Calculated properties

PBEsol on r²SCAN+rVV10 geometries gives TiO2 in the anatase structure with Ti-site substitution of 4 Te per 8 f.u. (one quasi-random cell, stress-free, space group P1, the ideal anatase cell's axes a ≤ b) (remark: not checked against measurements; the anatase cell is partly reconstructed; functionals give different forms of the anatase cell) a mean Te Born charge Z* parallel to a of 4.99 e, a ⟨Z*bb⟩ of Te of 4.01 e, an avg. Te Born effective charge (BEC, cc component) of 5.26 e, a mean Ti Born charge Z* parallel to a of 5.94 e, a ⟨Z*bb⟩ of Ti of 5.79 e and an avg. Ti Born effective charge (BEC, cc component) of 5.54 e.